With DFT (HSE06), we obtain for Tl2NiMnO6 in R3 (start: HSE06) a bandgap of the HSE06 calculation used as input to G0W0 of 1.83 eV.